Calculated properties

diamond cubic Si, Cu interstitial, lowest formation energy configuration for each q; DFT (r2SCAN); relaxation volume (charge +1, Fermi level at the valence band top) 5.5 Å³; relaxation volume (charge +1, Fermi level at the conduction band bottom) 2.7 Å³; slope of the formation energy with tensile biaxial strain in the (001) plane (charge +1, Fermi level at the valence band top) -42 meV/%; slope of the formation energy with tensile strain under uniaxial stress along [110] (charge +1, Fermi level at the valence band top) -20 meV/%
HfO2(-111) (monoclinic, hydroxylated, 2.3 terminal OH nm⁻² + 2.3 bridging OH nm⁻²), surface O atom (bonded to H and Hf, and to Hf of the adsorbate; level with the adsorbate-free surface's top heavy atom) beside intact adsorbed Hf(NMe2)4, at a coverage of 0.76/nm²; r2SCAN on r2SCAN+rVV10 geometries (remark: at best metastable, as a reacted form is lower); Bader charge of O (ground state) -1.31 e; Bader charge of O (with the core hole, counting its charge) -0.87 e